Simulation summary

cyclo[CH2CHCHCHCHCH] adsorbed on Si-terminated C54-TiSi2(111) was studied in r2SCAN+rVV10//rev-vdW-DF2 (remark: the same calculation in rev-vdW-DF2 missed its lab check), where its formation energy w.r.t. CH₄(g) + H₂(g) equals 7.01 eV.
Within RPBE//rev-vdW-DF2, the reaction MoH(Cp)* → Mo(Cp)* + H* on Mo(321) (remark: this method puts whole depositions too far uphill) is found to have a reaction energy for separately adsorbed reactants and products of -0.11 eV.
Within HSE06 on r2SCAN geometries, InP:Mg (F-43m, N_Mg = 6.1×10²⁰ cm⁻³, 3.12% of In sites) (non-SOC calculation, ordered array of charge-neutral dopants, undoped r2SCAN+rVV10 cell parameters) (remark: not checked against measurements) is found to have a free-hole count per dopant of 1 and a calculated E_g (undoped host) of 1.393 eV.
Within PBEsol ΔSCF on HSE06 geometries, a Hf atom (bonded to 8 O at 2.03 to 2.81 Å; 3.0 Å into the amorphous HfO2 from the interface) in a stack of HfO₂/Si(001) stack (remark: atoms' shifts narrowly missed their lab check; one small model of the interface; the frozen core made Hf's shifts 21% too large in test molecules) is found to have a Hf 4f core-electron binding energy shift (ΔCEBE), with the a-HfO₂ interior average set to zero of -0.04 eV, a ΔE_B(Hf 4f, initial state) relative to the amorphous HfO₂ interior mean of 0.07 eV and a final-state screening component of the Hf 4f XPS shift from the mean line in the bulk-like region of the amorphous HfO₂ of -0.11 eV.
Within DFT-r2SCAN, a freestanding nanowire (growth direction [110], diameter 0.81 nm) of cubic Rh in Fm3̄m, no. 225 (10 atoms in one repeat length) (remark: not checked against measurements; magnetic here, unlike the bulk, perhaps spuriously) is found to have an energy per atom relative to the bulk crystal at 0 K of 1.103 eV per atom and an energy relative to bulk, normalised to the nominal surface area (T = 0 K) of 2.59 J m-2.
A Ga atom (neighbours O at 1.81, 1.85 and 1.99 Å; H at 1.55 Å; nearest metal Zn at 2.70 Å; 1.55 Å from the defect) at interstitial H (charge -1; as H on metal; nearest metals Ga at 1.6 Å, Zn at 3.0 Å, In at 3.0 Å, Zn at 3.1 Å and Ga at 3.2 Å) in amorphous InGaZnO₄ cooled from the melt at 270 K/ps was studied in r2SCAN ΔSCF (remark: not checked against measurements; a learned potential made the glass; usually not the lowest form at this charge; includes a lasting rearrangement of the glass; without the cell's charged background, about 0.2 eV higher per unit of positive charge), where its ΔBE(Ga 2p) relative to the Ga mean in the defect-free film equals -0.21 eV.
The reaction [C4H7O]* + MoOCl4 → Cl* + [C4H7O]MoOCl3* at a full inhibitor layer of butanal (bound by butanal → C4H7O* + ½ H2; 5.6 per nm²) on TiN(100) (clean surface) (at a gas pressure of 10 Pa, in a 1.78 nm² simulation cell) was studied in transition-state theory on optB88-vdW//r2SCAN+rVV10 (remark: not checked against measurements; each molecule is taken to wait as the bound ion; no saddle was found; the adsorbed precursor is ionized, so this holds only at about one per cell; the product can fall back, so it assumes a further step that takes 1 s; the products lie above the transition state; with estimated vibrations), where its base-10 logarithm of the per-site net rate in s⁻¹ at 250 °C, assuming no competing reactions equals -10.2, its base-10 logarithm of the per-site net rate in s⁻¹ at 400 °C, assuming no competing reactions equals -9.3 and its base-10 logarithm of the per-site net rate in s⁻¹ at 550 °C, assuming no competing reactions equals -10.3.
Within PBE0-D3(BJ), the gas-phase reaction NiI2 + SiH4 → NiHI + SiH3I is found to have a modulus of the imaginary harmonic frequency of the transition structure of 117 1/cm, a transition-state Si-H bond length (bond being broken) of 1.821 angstrom, a transition-state Ni-I bond length (bond being broken) of 2.559 angstrom, a length of the incipient Ni-H bond at the first-order saddle point of 1.564 angstrom and a length of the incipient I-Si bond at the first-order saddle point of 2.661 angstrom.
Within r2SCAN+rVV10, the reaction Si2H6(g) → SiH3* + SiH3* (dissociative adsorption) at two neighbouring atoms of a step's edge (bare C and bare C) on bilayer-stepped 4H-SiC(0001), otherwise H-saturated (2.62 nm² supercell) is found to have a zero-point vibrational contribution to the energy of reaction, with the separated reactants as the zero of energy and the product as the final state of 0.18 eV.
Within ωB97M-V//r2SCAN+rVV10, the reaction Zn(N2H4)* + 2 Cl* → Zn vacancy + ZnCl2(N2H4)(g) at a top Zn atom (originally bonded to 4 Cl) on δ-ZnCl2(100) (1.82 nm² cell) (remark: not checked against measurements) is found to have an energy cost of releasing the etch product from the surface into the gas phase of 2.37 eV.
the aqueous cleavage of the Si-O bond of Si(OPO(OH)2)(OSiH3)2-OSiH3 (a cluster model of SiO2) by HF with H3O⁺ (3 further explicit waters, etchant at 1 mol/L, its parts already together, associative path) was studied in r2SCAN-D4/SMD//B3LYP-D4 (remark: this method missed its lab check; the change with temperature is unreliable), where its log10 of the Eyring rate constant per bond (s⁻¹) at 80 °C and 1 M preassociated etchant equals 5.0.
Within ωB97M-V//ωB97X-D3(BJ), the gas-phase dissociative ionization e⁻ + Ti(NEtMe)2 → Ti(NEtMe) + NEtMe⁺ (rearranged) + 2 e⁻ (remark: not checked against measurements; a ground state's spin is unsure) is found to have a 0 K thermochemical limit for the reaction of 8.68 eV.
Within HSE06 on r2SCAN geometries, an extra Cu atom in amorphous GeO2 (charge +1, mean over cells) (remark: not checked against measurements; a learned potential made the glass) is found to have an energy barrier to migrate 10 Å from the most stable site of 0.73 eV.
Within HSE06 on r2SCAN geometries, an O atom (bonded to 3 In at 2.03 to 2.12 Å) in non-crystalline In–Ga–Zn oxide with [In]:[Ga]:[Zn] = 2:3:1 (undefected host, quenched structure no. 2) (remark: such values missed their lab check; a learned potential made the glass) is found to have a C_Q(¹⁷O) of 5.36 MHz.
Within LC-ωPBE-D3(BJ)/SMD//B3LYP-D4, the aqueous cleavage of the Ge-O bond of Ge(OH)F2-OGe(OH)3 (a cluster model of GeO2) by H2O2 (keeping its O-O bond) (3 further explicit waters, etchant at 1 mol/L, associative path) (remark: this method missed its lab check) is found to have a relative Gibbs energy of the pre-reactive complex (25 °C, separated reactants as zero) of 14.7 kJ mol⁻¹, an activation free energy from the separated reactants to the first transition state (Ge–O bond formation) at 25 °C of 26.5 kJ mol⁻¹, a ΔG(INT1, adduct) at 25 °C relative to separated reactants of 1.5 kJ mol⁻¹, a Gibbs free energy of TS2 (Ge–O bond formation) relative to the separated reactants at 25 °C of 30.1 kJ mol⁻¹, a second-intermediate free energy referenced to the free reactants (adduct, 25 °C) of 17.8 kJ mol⁻¹ and a G(TS3, H transfer) − G(isolated reactants) at 25 °C of 23.7 kJ mol⁻¹.
adsorbed TiBr₄ on the Si₀.₅Ge₀.₅(100)-2×1 surface with singly H-terminated dimers (one H per dimer atom) (molecularly adsorbed at 0.82 per nm²) was studied in r2SCAN+rVV10 (remark: one random arrangement of the alloy), where its minimum nonbonded Ti(ads)···H(surf) distance equals 3.01 angstrom and its largest Br-Ti bond length change upon adsorption equals 0.007 angstrom.